Calculated properties

Task: estimate the GGA-PBEsol result for polar orthorhombic (Pca21) ZrO2 with Se on 6.25% of the anion sites (stress-free, Zr32O60Se4 cell, single domain, axis 1 the long one and 3 along the polarization as counted from fluorite) (remark: not checked against measurements).
Answer: elastic constant C44 48 GPa, elastic constant C55 71 GPa and elastic constant C66 96 GPa

Q: What does scalar-relativistic r²SCAN give for an isolated neutral Mo–Pd atom pair (lowest electronic state found, head-on collision, vs. center-of-mass energy) (remark: not checked against measurements)?
A: The distance of closest approach (at 1 eV) is 1.876 Å, the distance of closest approach (at 3 eV) is 1.779 Å, the distance of closest approach (at 10 eV) is 1.600 Å, the distance of closest approach (at 30 eV) is 1.384 Å, the distance of closest approach (at 100 eV) is 1.136 Å and the distance of closest approach (at 300 eV) is 0.913 Å.

Task: estimate the r²SCAN-D4//PBE0-D3(BJ) result for the gas-phase reaction In(OAc) → In + OAc (remark: not checked against measurements; spin-orbit coupling is treated only roughly).
Answer: bond dissociation enthalpy at 298 K 397.4 kJ/mol

Q: What does transition-state theory on rev-vdW-DF2//r²SCAN+rVV10 give for the reaction Ru(EtCp)2 → C14H17Ru* + H* (by C-H scission; Ru(EtCp)2 = bis(ethylcyclopentadienyl)ruthenium) at a full inhibitor layer of 1,3-dimethylimidazol-2-ylidene (bound by IMe → C5H7N2* + ½ H2; 3.4 per nm²), less one molecule per cell, on bare copper(111) (1.48 nm² supercell, gas pressure 10 Pa) (remark: not checked against measurements; an unconfirmed saddle; with estimated vibrations)?
A: The Arrhenius activation energy of the reaction from the adsorbed state (250 °C) is 1.60 eV, the log10 of the rate constant of the reaction from the adsorbed state in s⁻¹ (250 °C) is -1.5, the log10 of the reverse rate constant in s⁻¹ (250 °C) is 6.4 and the log10 of the reaction probability per collision (250 °C) is -13.8.